PBEsol+DMFT gives neutral Va_Ta (site 1 of 2) in Co₁₂NbTa₃ in Cmmm, orthorhombic (32-atom cell) a largest long-lived d-shell local moment in the paramagnetic state of 0.438 μ_B and a maximum instantaneous local moment of a d shell of 1.732 μ_B.